Calculated properties

a-SiBCN containing 8 at.% H (Si28B24N54C8H10 cell), one Kr atom, at the bottleneck of one simulation cell, in a ring of 8 Si, 3 B and 11 N atoms, centered 1.94 Å from the nearest atom of the unperturbed glass, shortest contact Kr–H 2.37 Å
functional: rev-vdW-DF2 on r²SCAN+rVV10 geometries
remark: not checked against measurements; the glass is a bond-switching model
energy barrier for permeation from the gas phase to the highest saddle point on the most favourable path through the glass: 2.29 eV

β-ZrF4 (100) facet, top Zr atom (originally bonded to 6 F) carrying 4 Br (the surface has 4 F fewer), 1.54 nm² supercell
functional: r²SCAN+rVV10
remark: a state may be metastable
atomic charge of Zr from Bader analysis: 2.54 e
net Bader charge of all ligands: -2.25 e
outward atomic displacement of Zr: 0.12 Å
minimum Zr-surface bond length: 2.04 Å
number of bonds still linking the Zr atom to the surface: 3

reactant complex (RC) for gas-phase formation of MoO(N(SiH3)2)(OH)Br2 from MoO2Br2 and SiH3NHSiH3, singlet; second reactant: a molecular model of an imide bridge; surface modeled: silicon nitride
functional: r²SCAN-D4//ωB97X-D3(BJ)
remark: not checked against measurements
enthalpy relative to the separated reactants at 298 K: -29.0 kJ mol⁻¹

Ti–Ta pair (neutral atoms, isolated), lowest state found, referenced to the free atoms
functional: scalar-relativistic MP2
remark: not checked against measurements; lacks spin-orbit coupling, which matters here; less sure, as one determinant describes the pair poorly; far from CCSD(T), as second order isn't enough
interatomic potential at 1.6 Å: -0.188 eV
interatomic potential at 1.8 Å: -3.500 eV

dinickel silicide (space group Pnma), Ni monovacancy
functional: PBEsol + transition-state theory with r²SCAN vibrations
remark: the same calculation in r2SCAN missed its lab check on diffusion in compounds
log₁₀ of the defect's own diffusivity parallel to a (cm²/s, not multiplied by defect concentration) at 300 °C: -14.2

amorphous 1:3:2 indium-gallium-zinc oxide, Zn atom (bonded to 5 O; to 4 O without the defect; 2.84 Å from the defect) at interstitial H (charge -1; as H on metal; nearest metals Zn at 1.6 Å, Ga at 1.8 Å, Zn at 2.8 Å, Zn at 2.9 Å and Ga at 2.9 Å)
functional: LAK on r²SCAN geometries
remark: such values missed their lab check; a learned potential made the glass; usually not the lowest form at this charge
⁶⁷Zn NQCC (C_Q): -25.2 MHz

amorphous 1:1:2 indium-gallium-zinc oxide, O atom (bonded to 1 In, 1 Ga and 2 Zn; to 1 In, 1 Ga and 1 Zn without the defect; 3.95 Å from the defect) at an O vacancy holding one H (charge +1; as H on metal; the missing O was bonded to 2 In and 2 Zn; nearest metals In at 1.9 Å, Zn at 2.5 Å, In at 2.6 Å, Zn at 3.0 Å and Zn at 3.4 Å)
functional: DFT (r2SCAN)
remark: not checked against measurements; a learned potential made the glass; without the cell's charged background, about 0.2 eV higher per unit of positive charge; with the core hole its sign may differ
O 1s XPS binding energy shift (initial-state approximation) referenced to the mean of all O sites in the defect-free film: 0.12 eV
ΔE_B(O 1s, initial state) with respect to the same site in the defect-free cell: 0.31 eV

ScI3 adsorbed on Al/Sc-terminated Al3Sc(111)
functional: detailed balance with unit sticking on optB88-vdW//rev-vdW-DF2
remark: the same calculation in rev-vdW-DF2 missed its lab check on binding energies
log10 of the thermal desorption rate constant k_des in s⁻¹ at 200 °C: -20.2
log10 of the thermal desorption rate constant k_des in s⁻¹ at 300 °C: -13.7
log10 of the thermal desorption rate constant k_des in s⁻¹ at 400 °C: -9.1

amorphous 1:3:6 indium-gallium-zinc oxide, O atom (bonded to 2 In, 1 Ga and 1 Zn; 3.16 Å from the defect) at an O vacancy holding one H (charge -1; as H on metal; the missing O was bonded to 1 In, 2 Ga and 1 Zn; nearest metals Ga at 1.7 Å, Ga at 1.7 Å, Zn at 1.9 Å, In at 2.6 Å and Ga at 3.2 Å)
functional: DFT (r2SCAN)
remark: such values missed their lab check; a learned potential made the glass; metals trap two of the electrons, and in HSE06 such forms are almost never as stable as charge +1
C_Q(¹⁷O): 1.84 MHz
quadrupolar asymmetry parameter η_Q: 0.83

wurtzite Al0.75Sc0.25N with 4.17% of the anions replaced by P, 0 GPa, Al36Sc12P2N46 quasirandom supercell, single configuration, one polar domain
functional: r²SCAN+rVV10
remark: not checked against measurements
piezoelectric coefficient e33: 2.02 C m⁻²
piezoelectric coefficient e31: -0.63 C m⁻²
piezoelectric coefficient e15: -0.25 C m⁻²
effective thin-film piezoelectric coefficient e31,f: -1.55 C m⁻²

p(2×1)-O/Mo(110) (0.5 ML, threefold hollow), Cl atom (bonded to 3 Mo of the surface) of reacted SiMe3Cl (split into C3H9Si (on O) and Cl (on Mo)), adsorbate coverage of 0.89 per nm²
functional: r²SCAN ΔSCF on r²SCAN+rVV10 geometries
remark: not checked against measurements; other products may be lower
core-level Cl 2p3/2 binding-energy shift (relative to Cl bonded to Si in gaseous SiMe3Cl, after adding the adsorbate-free surface's work function): -1.28 eV
initial-state part of the Cl 2p3/2 shift (relative to Cl bonded to Si in gaseous SiMe3Cl, after adding the adsorbate-free surface's work function): 1.87 eV
final-state (screening) part of the Cl 2p3/2 shift (relative to Cl bonded to Si in gaseous SiMe3Cl, after adding the adsorbate-free surface's work function): -3.15 eV

F⁻ + InCl2⁺ ion-pair channel of gas-phase InFCl2 under electron impact
functional: B2GP-PLYP-D3(BJ)//ωB97X-D3(BJ)
remark: not checked against measurements
thermochemical threshold E_th(0 K): 9.18 eV